We ran r2SCAN meta-GGA on BaMg₄Zn₄ (P4₂/nmc, #137) and found that its Im ε_inter at ħω = 0.5 eV is 97, its Im ε_inter at ħω = 0.75 eV is 57, its Im ε_inter at ħω = 1 eV is 42, its Im ε_inter at ħω = 1.25 eV is 32, its Im ε_inter at ħω = 1.5 eV is 25 and its Im ε_inter at ħω = 2 eV is 19.
When LiPbSbS₃ (P2₁/m, #11) is calculated with r2SCAN shifted to the HSE06 gap, the calculated onset energy in excess of the band gap Eg is 0.08 eV, the lowest photon energy with direct absorption coefficient α_dir ≥ 10 μm⁻¹ is 2.05 eV, the linear absorption coefficient (direct transitions, 589 nm) is 12 per μm and the photovoltaic efficiency limit of a 0.5 μm film from direct optical transitions is 29.9 %.
We ran r2SCAN+U on Cs₃Cu₂HgF₉ (C2, #5) and found that its nearest-neighbour Cu–F distance is 1.87 Å, its nearest-neighbour Hg–F distance is 2.25 Å and its nearest-neighbour Cs–F distance is 2.96 Å.
When HfZr₄Zn₅ (P4/mmm, #123) is calculated with r2SCAN meta-GGA (remark: metallic, and in good metals electrons carry most of the heat), the K/μ is 2.20, the longitudinal wave velocity is 4.86 km/s, the transverse acoustic velocity is 2.59 km/s, the average sound velocity is 2.89 km/s, the Debye temperature (ΘD) is 327 K and the theoretical minimum κL is 0.81 W/(m K).